Simulation summary

Q: What does r2SCAN give for ordered CaMg$_{0.5}$Zn$_{1.5}$In$_{2}$ in P-4m2?
A: The reflectivity (450 nm) is 60 %, the reflectivity (550 nm) is 58 %, the reflectivity (633 nm) is 61 % and the reflectivity (650 nm) is 62 %.

Task: estimate the r2SCAN+rVV10 result for NaAcTe$_{2}$ in R-3m.
Answer: CBM effective mass 0.45 m₀